DFT results

Formula; Space group; System; Functional; Remark; Formation energy [eV]
Pd6AuCu2Sn3; Pmmm; neutral Cu-on-Sn antisite (next to 2 Au, 2 Cu and 8 Pd), 24-atom cell, from the pure elements; optB88-vdW; doubtful: it includes the strain energy of another functional's geometry; -0.5
AgCuS; Cmcm; neutral Cu-on-Ag antisite, 24-atom cell, from the pure elements; GAM; -; 0.1
Ti2Nb8Ge3Si3; P1; neutral Ge-on-Nb antisite (site 2 of 4), 32-atom cell, from the pure elements; PET-OMat-S (machine-learned potential); -; 1.8
ScGeSbTe4; P1; neutral Te-site vacancy (next to 2 Ge and 3 Sb), supercell size: 28 atoms, reference: pure elements; LDA; doubtful: it includes the strain energy of another functional's geometry; 1.4
SnTiPb2O6; R3; neutral Pb-site vacancy (site 1 of 2), supercell size: 30 atoms, reference: pure elements; optB88-vdW; doubtful: it includes the strain energy of another functional's geometry; 4.9
TiMoNi2Al4; Pmm2; neutral Mo vacancy, 32-atom cell, from the pure elements; MACE-MPA-0 (machine-learned potential); -; 1.1
ZnSn2O3; Pmmn; neutral O-site vacancy (next to 3 Sn and 1 Zn), supercell size: 24 atoms, reference: pure elements; MACE-MPA-0 (machine-learned potential); doubtful: it includes the strain energy of another functional's geometry; 3.2
Sn3Pd2PtY3; P31m; neutral Pd antisite on the Y site, supercell size: 27 atoms, reference: pure elements; r²SCAN; -; 2.8
Tl2Cu2SnSe4; Fmm2; neutral Sn-on-Se antisite (site 1 of 2), 36-atom cell, from the pure elements; r²SCAN; -; 1.9
Ge8SSe6Te; P1; neutral Se-site vacancy (site 2 of 6), supercell size: 32 atoms, reference: pure elements; GGA-PBEsol; doubtful; 2.5
YMnCrSi2; I-4m2; neutral C interstitial, 25-atom cell, from the pure elements; HSE; doubtful: it includes the strain energy of another functional's geometry; 2.1
ZrSc3O6; P2_1/m; neutral Sc-site vacancy (site 1 of 3), supercell size: 40 atoms, reference: pure elements; GGA-PBEsol; -; 3.7
AlIn7P7As; Pm; neutral In-site vacancy (site 4 of 7), supercell size: 32 atoms, reference: pure elements; r²SCAN; -; 4.5
TlNaSbCl6; P312; neutral O interstitial, supercell size: 27 atoms, reference: pure elements; GGA-PBEsol; -; 0.0
RhPd3Te6; R3; neutral H interstitial, 30-atom cell, from the pure elements; HSE; doubtful: it includes the strain energy of another functional's geometry; 0.6
SrIr4Zn8; C2/m; neutral Ir-on-Zn antisite (next to 4 Ir and 6 Zn), 26-atom cell, from the pure elements; HSE; doubtful: it includes the strain energy of another functional's geometry; 0.7
Ga3In5P6As2; Pm; neutral Ga antisite on the In site (site 2 of 5), supercell size: 32 atoms, reference: pure elements; MACE-MPA-0 (machine-learned potential); -; -0.2
TlCdAsBr6; P312; neutral O interstitial, 27-atom cell, from the pure elements; HSE; doubtful: it includes the strain energy of another functional's geometry; 0.5
SnPdS; P2_13; neutral Sn-site vacancy, supercell size: 24 atoms, reference: pure elements; TPSS; -; 3.1
In8RhCa2; P4/mmm; neutral Rh antisite on the In site (site 3 of 3), supercell size: 33 atoms, reference: pure elements; GGA-PBEsol; -; 0.8
potassium indium tungstate; P-3m1; neutral O self-interstitial, supercell size: 36 atoms, reference: pure elements; HSE; -; 1.1
Ga3MgCa4; P4/mmm; neutral Ga-site vacancy (site 2 of 3), supercell size: 32 atoms, reference: pure elements; r2SCAN+SOC; -; 1.7
Hf2GeAs3; P-4m2; neutral Ge antisite on the As site (8-fold site), supercell size: 24 atoms, reference: pure elements; OFR2; doubtful: it includes the strain energy of another functional's geometry; 0.3
Al2Ga2As3Sb; P3m1; neutral As-site vacancy (next to 1 Al and 3 Ga), supercell size: 32 atoms, reference: pure elements; HSE; doubtful: it includes the strain energy of another functional's geometry; 3.5